Compound  Space group  Case  Functional  Result  measured
LiNbO3-type FeScO3  -  -  r²SCAN+U  volume per atom 10.9 Å^3/atom  -
CsSn2SbS4  R-3m  -  r²SCAN+rVV10  volume per atom 26.8 Å^3/atom  -
MgZnSi2As4  I-4  -  r²SCAN  calculated Eg 1.49 eV  -
NiAs-type VP  P63/mmc  -  r²SCAN, for the best-conducting or the mean polarisation  lowest plasmon energy (best-conducting or mean polarization) 21.34 eV  -
AuZrN2  P6_3/mmc  element: Zr  r²SCAN, with a core hole  site-averaged zirconium 3d5/2 XPS binding energy calculated with a core hole 179.15 eV; span of 3d5/2 XPS binding energies over all zirconium sites 0.00 eV  -
GaTeI  Pnnm  -  r²SCAN+D4  heat of formation -0.49 eV per atom  -
Ca2MnZnSb2F2  P-4m2  transition: Néel  r²SCAN linear response, mean field  Néel temperature in the mean-field approximation (linear response) 605 K  -
KTi2CO2  P-3m1  -  r²SCAN  ρ(300 K) 34.6 μΩ cm  -
Ag4CuI4Br  I4  -  r²SCAN+rVV10  calculated Eg 0.83 eV  -
V3Co3Ni17P6  R3m  -  r²SCAN, from the Fermi surface  mean intraband plasma frequency 1.05 eV  -
Ti3Mo3Ge2  R32  -  r²SCAN+rVV10  largest principal value of the plasma frequency tensor 2.57 eV  -
La2IrI  P6_3/mmc  -  r²SCAN+rVV10  volume per atom 31.5 Å^3/atom  -
KAuS2  P4/mbm  -  r²SCAN  theoretical density 5.02 g cm⁻³; formation energy ΔEcp relative to the most competing phases -23 meV per atom; cohesive energy 3.25 eV per atom  -
MgAuSb  F-43m  -  r²SCAN  current spin polarization (I_maj − I_min)/(I_maj + I_min) 0.0 %; minimum directional plasma frequency 2.59 eV; largest principal value of the plasma frequency tensor 2.59 eV; ρλ product 51.6 10⁻¹⁶ Ω m²; ρλ along the best axis 51.6 10⁻¹⁶ Ω m²; worst-axis ρλ product 51.6 10⁻¹⁶ Ω m²  -
CuGaTe2  P-4m2  -  r²SCAN+rVV10  volume per atom 26.9 Å^3/atom  -
PtSc6Cl10  P-1  -  r²SCAN+rVV10  volume per atom 23.4 Å^3/atom  -
LiPb2InS4  C2/m  -  r²SCAN+rVV10  minimum optical vibrational frequency 52 cm^-1; highest Γ-point phonon frequency including LO–TO splitting 291 cm^-1  -
Ti3In4  P4/mbm  -  r²SCAN  current spin polarization (I_maj − I_min)/(I_maj + I_min) 0.0 %; minimum directional plasma frequency 1.02 eV; largest principal value of the plasma frequency tensor 3.03 eV; ρλ product 42.6 10⁻¹⁶ Ω m²; ρλ along the best axis 19.5 10⁻¹⁶ Ω m²; worst-axis ρλ product 104.2 10⁻¹⁶ Ω m²  -
ZrTi2O6  P4_2/mnm  -  r²SCAN  theoretical density 4.67 g cm⁻³; cohesive energy 6.98 eV per atom  ZrTi2O6 (srilankite, Pbcn): density 4.77 g/cm³
SrCaTl14  P-6m2  -  PBEsol, quasi-harmonic to first order  PBEsol coefficient of linear thermal expansion (CLTE) at 300 K, averaged over the three axes 29.8 ppm/°C; thermodynamic Gruneisen parameter γth from PBEsol at T = 300 K 2.14; αV BT (300 K, PBEsol) 3.11 MPa/K  -
NiZrTe  F-43m  -  PBEsol  volume per atom 19.1 Å^3/atom  -
zirconium nitride fluoride  P2_1/c  -  HSE06, of the electrons alone, at long wavelengths  linear birefringence 0.601; optical refractive index 2.266  -
InI2F  I4/m  -  r²SCAN+rVV10  volume per atom 44.0 Å^3/atom  -
KAg2PS4  I-42m  -  DD-RSH-CAM with spin-orbit coupling  calculated Eg^dir − Eg (DD-RSH-CAM) 0.38 eV  -